Simulation summary

Formula & Symmetry & Functional & Lowest optical-branch frequency at the BZ center (negative for an imaginary mode) [1/cm] \\
\hline
Mg$_{2}$TlAl$_{2}$ & P2/m & PET-MAD-S 1.6 (machine-learned potential) & 51.31 \\